Calculated properties

Compound  Space group  System  Theory  Result  measured
tetragonal Mn4FePtNi4  P4mm  (001)-plane biaxial strain: +1.6%  optB88-vdW  net magnetic moment μ 1.92 Bohr magnetons per atom  -
monoclinic InGa3Se4Te2  Cm  -  DFT (r2SCAN)  harmonic average of the effective mass of holes over crystal directions 0.789 m_e  -
monoclinic FeTi2Te4  C2/m  -  DFT (PBEsol)  lowest optical-branch frequency at the BZ center (negative for an imaginary mode) 88.34 cm^-1  -
monoclinic MgZnO2  Cm  (001)-plane biaxial strain: +0.8%  HSE06@PBE  calculated band gap Eg 3.63 eV  Mg0.5Zn0.5O (alloy): band gap 4.5 eV (film)
Na2LiMoO3F3  R3  -  hybrid DFT (HSE06)  E_f -2.53 eV per atom  -
orthorhombic ZrRh5  Cmmm  -  MACE-MPA-0 (machine-learned potential)  average volume per atom 15.1 Å^3/atom  -
orthorhombic Li2Si3O7  Pbcm  -0.8% uniaxial deformation along [100]  r2SCAN+rVV10  electron effective mass 0.54 m_e  -
orthorhombic In2ZnN  Cmcm  -1.5% uniaxial deformation along [100]  DFT (PBEsol)  average volume per atom 16.5 Å^3/atom  -
monoclinic AuAg2Te2  C2/m  -  PET-MAD-S 1.6 (machine-learned potential)  average volume per atom 24.8 Å^3/atom  -
In2Ga2N3As  R3m  -  vdW-DF-C09  N(E) within ~0.2 eV of EF 0.089 states/eV per atom  -
tetragonal La2Pd4Al3Si  P-4m2  ε_biax = +2.4% in the (100) plane, all other strains zero  rMS-RPBEl  energy relative to the unstrained structure 15.41 meV atom⁻¹; mean in-plane stress σ∥ (positive = tensile) 5.144 GPa  -
corundum-type In2S3  -  +1.5% strain along the [0001] axis, no transverse cell relaxation  PET-OMat-S (machine-learned potential)  energy relative to the unstrained structure 1.581 meV atom⁻¹; σ_uniaxial (tensile > 0) 1.473 GPa  -